Calculations on Ca3Zn3Hg (space group #44) with HISS yield a calculated E_gap of 0.0 eV.